With DFT-r2SCAN, we obtain for P at a vacancy trap on the Ti sublattice of tetragonal TiAlN<sub>2</sub> [I4<sub>1</sub>/amd] (P next to 3 N, one Al atom moved from its own site to a site of Ti, including the vacancy's formation, P taken from PH3 with release of H2, removed Ti referred to the pure element) (remark: not checked against measurements) a heat of solution without zero-point correction of 6.38 eV and a solution energy E<sub>sol</sub> including zero-point energy of 6.22 eV.
With DD-PBE0 on HSE06 geometries, we obtain for Mn on Ga's site next to Sc on Ga's site in wurtzite GaN [P63mc] (charge -1, spin 5/2, about Cs symmetry, nucleus: Ga with 4 N at 1.90 to 1.96 Å, 3.18 Å from the atom with the most spin, mean of 2 alike) (remark: the isotropic part lacks core polarization) a gallium-69 contact hyperfine constant of 8.85 MHz and a ⁶⁹Ga anisotropic hyperfine parameter b (A∥ = a + 2b) of 0.56 MHz.
With RPBE//rev-vdW-DF2, we obtain for the reaction Co(EtCp)2(g) + 5 CH3CH(CH3)OH(g) → Co(s) + 5 CH3C(CH3)O(g) + 7 C2H4(g) (remark: this method missed its lab check, putting depositions too far uphill) an electronic reaction energy ΔE<sub>r</sub> of 3.36 eV, a Δ<sub>r</sub>G at 200 °C, p<sub>i</sub> = 1 bar for every gas of -2.50 eV, a Δ<sub>r</sub>G at 300 °C, p<sub>i</sub> = 1 bar for every gas of -3.57 eV and a Δ<sub>r</sub>G at 400 °C, p<sub>i</sub> = 1 bar for every gas of -4.63 eV.
With ωB97M-V/SMD//B3LYP-D4, we obtain for the reaction of HF with the yttrium silicate model compound Y(OH)<sub>2</sub>(H<sub>2</sub>O)-OSi(OH)<sub>3</sub> to break the Y–O bond under aqueous conditions (3 further explicit waters, etchant at 1 mol/L, a path on which the metal first binds the new group) (remark: this method missed its lab check; includes the metal's uptake of water; the metal may hold too few waters; forms with a further bridge, which can be much lower, were left out) an INT electronic energy vs. separated reactants (non-water ligand added to metal, target bond unbroken) of -171.5 kJ/mol and an electronic energy of TS2 (Y-O bond cleavage) relative to the separated reactants of -135.2 kJ/mol.
With rev-vdW-DF2, we obtain for parallel bilayer WSi<sub>2</sub>N<sub>4</sub>, stacking halfway between AbBcBbA BcCaCcB and AbBcBbA CaAbAaC (sites lettered from the bottom, anions in capitals) (at +2% biaxial strain, sites lettered from the bottom, anions in capitals) (remark: not checked against measurements) an energy difference from the AbBcBbA BcCaCcB stacking of 13.69 meV per unit cell and an interlayer separation measured between the facing planes of atoms of 3.083 Å.
With r2SCAN+rVV10, we obtain for the band of the antisymmetric Si-C stretch of CH3 bonded to Si (mixed with the motion of the slab's own bonds; rock of CH3 bonded to Si; 2 modes per cell) at the reacting site before the step O-SiMe3* + MoO2Cl2 → O-MoO2Cl* + SiMe3Cl (earlier: SiMe3(NMe2) binds at O-H and loses NMe2 as HNMe2) on α-cristobalite SiO<sub>2</sub>(101) with a single-silanol density of 4.9 nm⁻² (1.6 nm² cell) (remark: less sure, as it couples to atoms that were held) a share of the assigned vibration in the band of 27 %.
Calculations on MeOH adsorbed on zinc-blende ZnS(110), with one H2S for each top Zn, a third of them split into SH and H (coverage 0.82 per nm², intact) with RPBE-D3//r2SCAN+rVV10 (remark: not checked against measurements; the surface is metastable, as it has a lower form) yield an E<sub>slab</sub>+ads − E<sub>slab</sub> − E<sub>ads</sub>,free of -0.50 eV.
Calculations on the band of the scissor of NH2 bonded to Si (the higher in wavenumber of 2 such; one mode per cell) at the reacting site after the step Ru(chd)(CO)3 → Ru(chd)(CO)2* + CO (chd = 1,3-cyclohexadiene) on β-Si3N4(0001) with 6.0 NH2 and 6.0 NH per nm² (1.5 nm² cell) with r2SCAN+rVV10 (remark: not checked against measurements; the product may have lower forms) yield an IR intensity per cell with the field normal to the surface of 21 km/mol.
With ωB97M-V/C-PCM//B3LYP-D4, we obtain for the aqueous cleavage of the Si-Sb bond of Si(OH)3-SbH2 (a cluster model of antimony-doped silicon) by HF2⁻ (3 further explicit waters, etchant at 1 mol/L, associative path) (remark: this method missed its lab check; in ωB97M-V/SMD it lies below a neighboring minimum, so is no barrier from that side) a G<sub>rel</sub>(TS2) at 25 °C (Si–Sb bond rupture, isolated reactants = 0) of 18.9 kJ/mol.
Calculations on polar orthorhombic (Pca21) HfO<sub>2</sub> with Al on 12.5% of the cation sites and compensating vacancies on 3.12% of the O sites ((111) film at -2% biaxial strain, one quasi-random Hf28Al4O62 cell, uniform polarization reversal with the polar and spacer layers swapping roles) with DFT (LDA) (remark: not checked against measurements; a more distorted form of the stress-free polar phase is lower) yield an energy of the switched state referenced to the as-built state, dopants staying on the same sites of -21.1 meV per formula unit and a P<sub>s</sub> along c (ΔP/2) of 41.9 μC/cm².
With RPBE//rev-vdW-DF2, we obtain for AlI<sub>3</sub> on Al/Sc-terminated Al<sub>3</sub>Sc(111) with preadsorbed Cp (3.0 nm⁻²) (2.03 nm² cell) (remark: the same calculation in rev-vdW-DF2 missed its lab check on clean surfaces; an adsorbed state may be short-lived; may include a further rebuilding of the surface) a chemisorption or physisorption energy (negative if bound) of 0.10 eV.
With RPBE on rescaled rev-vdW-DF2 geometries, we obtain for an atomic N adlayer on the Si-terminated TaSi<sub>2</sub>(10-12) surface (4.9 N atoms/nm²) (remark: the same calculation in rev-vdW-DF2 missed its lab check on pure metals) an E<sub>ads</sub> per N atom vs. gas-phase NH<sub>3</sub> − (3/2) H<sub>2</sub>, negative when exothermic of 0.13 eV.
With PBEsol + transition-state theory with r2SCAN vibrations, we obtain for the Si adatom on Ni/Si-terminated δ-Ni2Si(101) (ideal cut, lowest-energy termination) (remark: the same calculation in r2SCAN missed its lab check on pure metals' adatoms) a lg D<sub>defect</sub> (D in cm²/s, 300 °C, along [010]) of -9.7, a base-10 logarithm of the surface mass-transport coefficient δD in cm³ s⁻¹ in the [010] direction at 100 °C, stoichiometric material of -24.8, a base-10 logarithm of the surface mass-transport coefficient δD in cm³ s⁻¹ in the [010] direction at 300 °C, stoichiometric material of -19.9 and a base-10 logarithm of the surface mass-transport coefficient δD in cm³ s⁻¹ in the [010] direction at 400 °C, stoichiometric material of -18.6.
With one-shot HSE06 on r2SCAN+rVV10 orbitals and geometries, we obtain for a free-standing (100) film of 6 cation layers cut from cubic (Fm-3m) ZrO2 (with 2 H2O taken up on each face per 26 Å² cell) (remark: not checked against measurements; the film left that phase as it relaxed, and what it became depends on the search) a surface excess energy per unit area relative to the parent crystal and gaseous H<sub>2</sub>O at 0 K, averaged over both sides of -0.318 J/m² and a formation energy relative to monoclinic P21/c bulk and gas-phase H<sub>2</sub>O at 0 K of 89.0 meV per cation.
With HSE06 on r2SCAN+rVV10 geometries, we obtain for wurtzite AlN with Ca on 8.33% of the cation sites and Ti on 8.33% of the cation sites ((0001) film at +3% biaxial strain, one quasi-random Al40Ca4Ti4N48 cell, lowest unconstrained path found for polarization reversal in 48 formula units) a calculated VBM–CBM gap (at the transition state) of 2.9 eV.
Calculations on the activated complex of the insertion SiH(CH<sub>3</sub>)<sub>3</sub>(g) + SiHCl(g) → CH<sub>3</sub>SiH(CH<sub>3</sub>)SiHClCH<sub>3</sub>(g) (singlet path) with ωB97X-D3(BJ) yield a magnitude of ν<sub>imag</sub> of 369 cm^-1 and an overall charge on the first reactant's atoms by Hirshfeld (stockholder) partitioning of 0.10 e.
Calculations on a free-standing (100) nanofilm (thickness 1.75 nm) of cubic CoSi [P2<sub>1</sub>3] (32 atomic layers, both faces Co/Si-terminated and cut 0.87 Å above the next Co/Si layer, with 5.2 N atoms/nm² adsorbed in an ordered layer on the top face, 300 K, current along the more conductive in-plane <100> axis, by projection on atomic spheres) with DFT-r2SCAN (remark: magnetic here, unlike the bulk, perhaps spuriously; functionals differ widely on its moments) yield a ballistic conductance projected onto layer 24 from the top (Co), normalised to the total of 6.7 %, a ballistic conductance projected onto layer 25 from the top (Co), normalised to the total of 7.2 %, a ballistic conductance projected onto layer 26 from the top (Si), normalised to the total of 0.6 %, a ballistic conductance projected onto layer 27 from the top (Si), normalised to the total of 0.5 %, a ballistic conductance projected onto layer 28 from the top (Co), normalised to the total of 6.9 % and a ballistic conductance projected onto layer 29 from the top (Co), normalised to the total of 12.8 %.
Calculations on an O atom (bonded to 1 In and 3 Zn; 2.82 Å from the defect) at an O vacancy with one H 4.2 Å away (charge -1; as H on metal; the missing O was bonded to 1 In and 3 Zn; the metals nearest to the vacant site are Ga at 1.5 Å, In at 1.8 Å, Zn at 2.5 Å, Zn at 2.6 Å and Zn at 3.3 Å) in a-In–Ga–Zn–O with cation ratio In:Ga:Zn = 1:1:4 with DFT-r2SCAN (remark: such values missed their lab check; a learned potential made the glass; metals trap two of the electrons, and in HSE06 such forms are almost never as stable as charge +1) yield a NQCC C_Q for ¹⁷O of -1.98 MHz and a η<sub>Q</sub> of 0.89.
Calculations on gaseous SiHMe (name: hydrido(methyl)silicon) with binary-encounter-Bethe (BEB) theory on G0W0 levels//ωB97X-D3(BJ) (remark: not checked against measurements) yield a total electron ionization cross section at 10 eV of 0.314 Å², a total electron ionization cross section at 12 eV of 0.890 Å², a total electron ionization cross section at 15 eV of 1.93 Å², a total electron ionization cross section at 20 eV of 3.86 Å², a total electron ionization cross section at 30 eV of 6.23 Å² and a total electron ionization cross section at 50 eV of 7.66 Å².
With TASK, we obtain for an O vacancy near the interface of HfO2 on GaN(0001) (3.3 Å into the amorphous HfO2 from interface 1, the Ga face, (0001), of GaN against HfO2, at a site bonded to 4 Hf) (remark: one site in one model; a metastable level in HSE06; not converged with the cell's size; the same calculation in HSE06 missed its lab check) a +1/0 trap level above the GaN valence band edge of 2.61 eV.
Calculations on gaseous V(SiH3)Cl3 (name: trichloro(silyl)vanadium) with G0W0@ωB97X-D3(BJ)//ωB97X-D3(BJ) (remark: not checked against measurements) yield a binding energy of occupied level 1, counted from the highest, with levels of like energy grouped of 9.4 eV, a binding energy of occupied level 2, counted from the highest, with levels of like energy grouped of 9.9 eV, a binding energy of occupied level 3, counted from the highest, with levels of like energy grouped of 10.1 eV, a binding energy of occupied level 4, counted from the highest, with levels of like energy grouped of 11.7 eV, a binding energy of occupied level 5, counted from the highest, with levels of like energy grouped of 12.2 eV and a binding energy of occupied level 6, counted from the highest, with levels of like energy grouped of 12.4 eV.
Calculations on interstitial O next to a vacancy of Ti in Al3Ti [I4/mmm] (D022 structure) with RPBE + defect scattering theory (remark: not checked against measurements) yield a direction-averaged residual resistivity per atomic percent in the dilute limit of 40.3 μΩ cm per at.%.
Calculations on pristine rutile SnO<sub>2</sub>(110) after substitution of 2 Br for each of 7.0 O/nm² (1.29 nm² cell) with r2SCAN+rVV10 (remark: a rebuilt layer, which a real surface needn't reach; sensitive to the slab's thickness) yield a number of severed backbonds in the slab cell of 20.
With HSE06 ΔSCF on r2SCAN geometries, we obtain for Cl on O's site next to Mg on Ga's site in beta-Ga2O3 [C2/m] (charge 0, on the Ga site with 6 O at 1.94 to 2.07 Å and the O site with 3 Ga at 1.84 to 1.94 Å, atom: Mg with 5 O at 1.96 to 2.14 Å and 1 Cl at 2.40 Å, part of the defect) (remark: such values missed their lab check, which had only other elements; the frozen core may make Mg's shifts 10 to 20% too large) a Mg 2p BE shift referenced to the magnesium-on-gallium defect with charge -1 of 0.67 eV.